{"formula": "a-GaZnO (Ga:Zn = 5:1)", "case": "Ga atom (bonded to 5 O at 1.87 to 2.00 Å), quenched, defect-free, sample ID 1", "xc": "r²SCAN with semicore states", "remark": "such values missed their lab check; a learned potential made the glass", "nuclear quadrupole coupling constant C_Q of ⁷¹Ga [MHz]": 11.8}
{"formula": "gaseous (tert-butyl)phosphine (PH2(tBu))", "case": "C atom (bonded to 3 C and P), molecule in vacuo", "xc": "r²SCAN+rVV10", "d(C–C) [Å]": 1.53, "bonded C–P distance [Å]": 1.88}
{"formula": "amorphous mixed oxide of indium, gallium and zinc in the atomic proportions 2:1:3", "case": "O atom (bonded to 1 In, 1 Ga and 2 Zn; 3.90 Å from the defect) at an O vacancy (charge +2; the missing O was bonded to 2 In and 2 Zn; nearest metals Zn at 2.5 Å, Zn at 2.5 Å, In at 2.5 Å, In at 3.0 Å and Zn at 3.1 Å)", "xc": "HSE06 on r²SCAN geometries", "remark": "such values missed their lab check; a learned potential made the glass", "nuclear quadrupole coupling constant C_Q of ¹⁷O [MHz]": -2.20}
{"formula": "(100) ScF3 at the fivefold site", "case": "reaction Sc(CH3)2* + F* + CH4(g) → Sc(CH3)3* + HF(g) at a top Sc atom (originally bonded to 5 F), periodic surface cell, 1.62 nm² in area", "xc": "rev-vdW-DF2//r²SCAN+rVV10", "remark": "not checked against measurements", "reaction energy of the ligand uptake step [eV]": 2.78}
{"formula": "amorphous HfO2 on monolayer WSe2", "case": "W atom (bonded to 5 Se at 2.49 to 2.54 Å and 1 W at 3.09 Å; 2.5 Å from the defect's centre; 3.1 Å into the monolayer WSe2 from the interface) at a Se vacancy (charge -1; spin moment 1 μB; 1.6 Å into the monolayer WSe2 from the interface) in a stack", "xc": "r²SCAN ΔSCF on HSE06+D3(BJ) geometries", "remark": "atoms' shifts narrowly missed their lab check; one small model of the interface; the mean of any spin-split line", "W 4f core-level shift (CLS) referenced to the same atom in the defect-free cell [eV]": -0.71}
{"formula": "amorphous form of InGaZnO4", "case": "O atom (bonded to 1 Ga and 3 Zn; 2.81 Å from the defect) at an O vacancy (charge +2; the missing O was bonded to 2 Ga and 1 Zn; nearest metals Ga at 2.1 Å, Zn at 2.2 Å, Ga at 2.6 Å, Zn at 3.0 Å and In at 3.2 Å)", "xc": "HSE06 on r²SCAN geometries", "remark": "such values missed their lab check; a learned potential made the glass", "nuclear quadrupole coupling constant C_Q of ¹⁷O [MHz]": -3.42}
{"formula": "the reaction SiHCl3* → SiCl3* + H* on W(110)", "xc": "rev-vdW-DF2", "remark": "it probably has a faster way to split; the saddle is mainly another motion than the bond's breaking", "breaking Si-H bond distance at the TS [Å]": 1.48, "abs(ν_imag) at the TS, rigid slab [1/cm]": 29, "net charge on the adsorbate at the saddle point (Bader partitioning) [e]": -0.08, "ZPE difference between transition state and initial state [eV]": 0.00}
{"formula": "H-covered Si(001)-(2×1) with rebonded SB step edges, apart from the reacting sites", "case": "reaction SiH3* + H* → SiH2* + H2(g) (elimination from an adsorbed fragment; the group's H leaves with the other site's H) at two neighbouring rebonded atoms at a step's foot (Si-SiH3 and Si-H), slab model with a 4.73 nm² lateral cell", "xc": "HSE06-D3(BJ)//r²SCAN+rVV10 with a CCSD(T) cluster correction", "remark": "not checked against measurements", "reaction barrier [eV]": 3.39, "barrier for the back reaction of the adsorbed products [eV]": 2.13}
{"formula": "Mo(110) (clean) vs. a-InGaZnO4 (6.9 OH nm⁻²)", "case": "initial uptake of MoO2Cl2 after the inhibitor (dimethylamino)trimethylsilane (100 Pa; a full layer wherever it stays), at 10 Pa precursor", "xc": "transition-state theory on rev-vdW-DF2//r²SCAN+rVV10 (no better than guessing on published processes)", "remark": "this method missed its lab check on sticking probabilities; first steps on ideal surfaces, not a film's selectivity; one patch of a glass that a learned potential made; the slab has a lower form; this approach missed its lab check on selectivity; uptake on InGaZnO4 may be too low; uptake on Mo(110) may be too high", "log10 of the relative uptake rate on Mo(110) versus InGaZnO4 at 250 °C": 24.8}
{"formula": "4H-SiC(0001), with one OH on each top Si atom", "case": "etch step (*C)3Si(OH) + HBr(g) → (*C)2SiBr(OH) + *CH (HBr breaking the Si-C back bond), 0.98 nm² cell", "xc": "transition-state theory on HSE06-D3(BJ)//r²SCAN+rVV10", "remark": "r2SCAN+rVV10 missed its lab check on barriers; on the hexagonally stacked one of this polytype's two terraces", "decadic logarithm of the barrier-crossing frequency per vacant site in s⁻¹ from the gas at 1 Torr and 25 °C": -57.9, "decadic logarithm of the barrier-crossing frequency per vacant site in s⁻¹ from the gas at 1 Torr and 250 °C": -32.2, "decadic logarithm of the barrier-crossing frequency per vacant site in s⁻¹ from the gas at 1 Torr and 600 °C": -18.5, "log₁₀[k(25 °C)/s⁻¹] for reaction from the adsorbed complex": -53.0, "log₁₀[k(250 °C)/s⁻¹] for reaction from the adsorbed complex": -25.3, "log₁₀[k(600 °C)/s⁻¹] for reaction from the adsorbed complex": -10.5}
{"formula": "amorphous Ga2O3", "case": "O atom (bonded to 3 Ga; 3.45 Å from the defect) at interstitial H (charge -1; as a hydroxyl; nearest metals Ga at 2.4 Å, Ga at 2.5 Å, Ga at 2.5 Å, Ga at 2.6 Å and Ga at 2.7 Å)", "xc": "DFT-r2SCAN", "remark": "not checked against measurements; a learned potential made the glass; metals trap two of the electrons, and in HSE06 such forms are almost never as stable as charge +1; includes a lasting rearrangement of the glass; without the cell's charged background, about 0.2 eV higher per unit of positive charge; with the core hole its sign may differ", "initial-state O 1s core-level binding energy shift relative to the O average in the defect-free film [eV]": 0.05, "O 1s binding energy shift without final-state effects, relative to the same atom in the absence of the defect [eV]": -0.30}
{"formula": "adsorbate-free InP(001) in the 2×4 mixed-dimer structure", "case": "reaction Sb(CH3)3(g) → Sb(CH3)2* + CH3* (dissociative adsorption; Sb(CH3)2 goes to the In atom and CH3 to the P atom) at the two atoms of one dimer (bare In and bare P), slab model with a 2.77 nm² lateral cell", "xc": "RPBE//r²SCAN+rVV10", "remark": "r2SCAN+rVV10 missed its lab check on barriers", "ΔE‡ (from the adsorbed state) [eV]": 2.34, "saddle-point energy relative to the separated reactants [eV]": 2.10, "reverse reaction barrier [eV]": 2.66}
{"formula": "conversion of adsorbed CH3C(CH)O and adsorbed oxygen into adsorbed CH3C(C)O and adsorbed OH on Mo(110)", "xc": "r²SCAN+rVV10//rev-vdW-DF2", "remark": "not checked against measurements", "reaction energy relative to isolated adsorbed species, without coadsorbate interactions [eV]": 0.80}
{"formula": "substitutional Ga on an Al site near the amorphous Al2O3/amorphous InGaZnO4 interface", "case": "0.3 Å into the amorphous InGaZnO4 from interface 1, at a site bonded to 5 O, Fermi level at the VBM of amorphous InGaZnO4, against α-Ga and fcc Al", "xc": "HISS", "remark": "one site in one model; a hybrid's energy for a metal is a doubtful reference; not checked against measurements", "E_form(q = 0) [eV]": 3.12}
{"formula": "Ru(acac)2(CO) adsorbed on Ru/Si-terminated CsCl-type RuSi(110)", "case": "acac: acetylacetonate", "xc": "RPBE//rev-vdW-DF2", "remark": "the same calculation in rev-vdW-DF2 missed its lab check", "formation energy referenced to solid Ru and gas-phase CH4, H2O and H2 [eV]": 15.48}
{"formula": "Mg3In", "sg": "#166", "case": "geometry optimized at the r²SCAN level", "xc": "LAK", "specific Sharvin conductance, (0001) plane [×10¹⁵ S/m²]": 0.596, "specific Sharvin conductance, (10-10) plane [×10¹⁵ S/m²]": 0.591, "specific Sharvin conductance, (11-20) plane [×10¹⁵ S/m²]": 0.596, "specific Sharvin conductance, (10-11) plane [×10¹⁵ S/m²]": 0.595}
{"formula": "gas-phase ion-pair formation e⁻ + GeHEt → GeH⁻ + C2H5⁺ + e⁻", "xc": "CCSD(T)//ωB97X-D3(BJ)", "remark": "not checked against measurements", "thermochemical reaction threshold ΔE(0 K) [eV]": 9.48}
{"formula": "gas-phase dissociative ionization e⁻ + Zr(MeCp)2(OMe) → Zr(MeCp)2 + OCH3⁺ (rearranged) + 2 e⁻", "xc": "B2GP-PLYP-D3(BJ)//ωB97X-D3(BJ)", "remark": "not checked against measurements", "thermochemical reaction threshold ΔE(0 K) [eV]": 12.11}
{"formula": "amorphous Al2O3 with 7.2 F per nm²", "case": "Cl atom (bonded to Zr; one of 3 alike) of intact adsorbed ZrCl4, coverage 0.90 per nm²", "xc": "r²SCAN+rVV10", "remark": "one small patch, and a learned potential made the glass; the surface is metastable, as it has a lower form; a bond of the surface opens", "bonded Cl–Zr distance [Å]": 2.31, "vertical distance above the highest heavy atom of the adsorbate-free surface [Å]": 3.0}
{"formula": "hcp cadmium", "case": "geometry optimized at the r²SCAN level", "xc": "r²SCAN+SOC", "specific Sharvin conductance, (0001) plane [×10¹⁵ S/m²]": 0.569, "specific Sharvin conductance, (10-10) plane [×10¹⁵ S/m²]": 0.568, "specific Sharvin conductance, (11-20) plane [×10¹⁵ S/m²]": 0.611, "specific Sharvin conductance, (10-11) plane [×10¹⁵ S/m²]": 0.596}
{"formula": "bare β-Si3N4 (0001) surface", "case": "O atom (bonded to C, and to Si of the surface) of intact adsorbed acetic acid, 0.67 nm⁻² coverage", "xc": "PBEsol ΔSCF on r²SCAN+rVV10 geometries", "remark": "not checked against measurements; the surface is metastable, as it has a lower form; at best metastable, as a reacted form is lower", "O 1s core-level shift with respect to C-bound O in gaseous AcOH [eV]": -0.81}
{"formula": "H adatom on a bare GaSb(110) slab", "case": "adsorbate density 0.63 nm^-2", "xc": "r²SCAN+rVV10", "remark": "a self-trapped state could be lower; the gap nearly closes, so it's sensitive to the cell and method", "shortest interfacial H-Ga bond, adsorbate H to substrate Ga [Å]": 1.56}
{"formula": "NiI2* dissociation to NiI* + I* on the NiAl(110) surface exposing both Al and Ni", "xc": "optB88-vdW//rev-vdW-DF2", "remark": "the same calculation in rev-vdW-DF2 missed its lab check", "intrinsic activation energy of the surface step, from the adsorbed reactant [eV]": 0.42}
{"formula": "(Be, F) co-doped anatase TiO2 (1 Be_Ti + 2 F_O in 8 f.u.)", "case": "lowest-energy config. found, stress = 0, SG P1, ideal anatase axes, a ≤ b, single domain, const. strain, T = 0 K", "xc": "r²SCAN+rVV10 with PBEsol's Born charges and ε∞", "remark": "this method missed its lab check; the cell is polar, so this may be a frozen ferroelectric's response", "a-axis relative permittivity between −1 and +1 MV/cm": 48.7, "a-axis polarisation induced by a field of 1 MV/cm in the less polarisable sense [μC/cm2]": 4.17, "energy storage density at 1 MV/cm along the a axis, in the stiffer sense [J/cm³]": 2.06, "P_ind at 1 MV/cm along the more polarizable of +a and −a [μC/cm2]": 4.29, "volumetric energy density on charging to 1 MV cm⁻¹ in the dielectrically softer sense along a [J/cm³]": 2.13}
{"formula": "gas-phase reaction Si(CH3)3(OCH3) + C6H5OH → Si(CH3)3(OC6H5) + CH3OH", "case": "second reactant: a molecular model of a phenolic hydroxyl; surface modeled: an oxidised carbon mask, or a resist", "xc": "ωB97X-D3(BJ)", "d(Si-O) for the reacting bond of reactant 1 [Å]": 1.66, "Mayer's bond order for the reacting silicon-oxygen bond in the first-listed reactant": 1.12, "Hirshfeld stockholder charge of the first reactant's silicon atom [e]": 0.43, "length of the reacting H–O bond in the second reactant [Å]": 0.96, "BO_Mayer(H–O) of the reacting bond in reactant 2": 0.96}
{"formula": "SiHCl2 on Si-terminated tetragonal MoSi2(112) with 12.1 preadsorbed O atoms per nm²", "case": "slab area 1.24 × 10⁻¹⁴ cm² per cell", "xc": "optB88-vdW//rev-vdW-DF2", "remark": "the same calculation in rev-vdW-DF2 missed its lab check on clean surfaces; the surface itself rearranges; the layer has a lower arrangement that the search missed; may include a further rebuilding of the surface", "formation energy relative to HCl(g), SiH4(g) and H2(g) [eV]": -2.09}
{"formula": "wurtzite Al0.67Sc0.33N with 8.33% Zn and 8.33% Si on the cation sublattice", "case": "zero stress, one Al24Sc16Si4Zn4N48 special quasirandom structure (SQS)", "xc": "DFT-HSE06", "remark": "the same calculation in r2SCAN+rVV10 missed its lab check", "square of the thickness-mode electromechanical coupling factor k_t [%]": 19.8}
{"formula": "Fd-3m Ge_(1−x)C_x with x = 0.781% (3.4×10²⁰ substitutional C atoms per cm³)", "case": "periodic neutral impurities, r2SCAN lattice of the undoped host", "xc": "DFT-r2SCAN", "remark": "not checked against measurements", "computed shift in band-gap energy when only the dopants' lattice strain is included [eV]": 0.029}
{"formula": "gaseous RuO3", "case": "10 Pa partial pressure, N2 buffer gas at 100 Pa", "xc": "unimolecular rate theory on CCSD(T)//PBE0-D3(BJ)", "remark": "the same calculation in ωB97M-V missed its lab check on main-group rates; the fastest channel needs a change of spin, so may be far slower", "log₁₀ k_uni,tot (s⁻¹), upper bound for one-step decomposition at T = 100 °C": -47.5, "log₁₀ k_uni,tot (s⁻¹), upper bound for one-step decomposition at T = 200 °C": -34.8, "log₁₀ k_uni,tot (s⁻¹), upper bound for one-step decomposition at T = 300 °C": -26.6, "log₁₀ k_uni,tot (s⁻¹), upper bound for one-step decomposition at T = 400 °C": -20.9}
{"formula": "aqueous reaction Si(OH)2NH(SiH2NH) (ring cluster model of silicon nitride) + H3PO4 with Si–N cleavage at Si(OH)2-NH", "case": "microsolvated by 3 extra waters, 1 mol/L etchant, associative route", "xc": "ωB97M-V/C-PCM//B3LYP-D4", "remark": "this method missed its lab check; the change with temperature is unreliable; rough, as its top isn't a saddle; ωB97M-V's Si-N barriers are far below those from measured etch rates", "lg(k/s⁻¹) per bond from Eyring theory at 80 °C and c(etchant) = 1 mol/L": 9.8, "lg(k/s⁻¹) per bond from Eyring theory at 160 °C and c(etchant) = 1 mol/L": 8.4}
{"formula": "bare Cu(111) surface", "case": "reaction phenol → C6H5O* + H* (by C-H scission), 0.88 nm² of surface per supercell", "xc": "r²SCAN+rVV10", "remark": "this method missed its lab check on barriers", "barrier height measured from the adsorbed state [eV]": 1.50, "E_TS − E(separated reactants) [eV]": 0.54}
{"formula": "α-cristobalite SiO2(101) surface with 4.9 single silanol groups per nm²", "case": "band of the Si-O stretch of O bonded to Hf and Si (mixed with the motion of the slab's own bonds; one mode per cell) at the reacting site after the step O-H* + Hf(MeCp)2Me(OMe) → O-Hf(MeCp)2(OMe)* + CH4, computational cell 1.6 nm² in area", "xc": "rev-vdW-DF2", "remark": "not checked against measurements; the product may have lower forms", "per-cell infrared absorption intensity for light polarized normal to the surface [km/mol]": 290}